DFT results

| Formula | Functional | Remark | Result |
|---|---|---|---|
| a-In2O3-SiO2-SnO2-Ga2O3 (molar ratio 25.7:34.2:34.2:5.9) | r2SCAN with HSE06's shift | a learned potential made the glass | computed Tauc gap 2.84 eV; refractive index at 633 nm 1.921 |
| a-Se41Ge23As18Sb18 | r2SCAN with HSE06's shift | a learned potential made the glass; this method failed a lab check: Tauc gap, between like materials | computed Tauc gap 0.892 eV |
| a-Al0.75B0.25O0.77N0.49 | r2SCAN with HSE06's shift | a learned potential made the glass | computed Tauc gap 4.86 eV; refractive index at 633 nm 1.786 |
| a-ZrAlScON (26.2 at.% Zr, 6.5 at.% Al, 5.8 at.% Sc, 43.1 at.% O and 18.5 at.% N) | r2SCAN with HSE06's shift | a learned potential made the glass | computed Tauc gap 3.51 eV; refractive index at 633 nm 2.334 |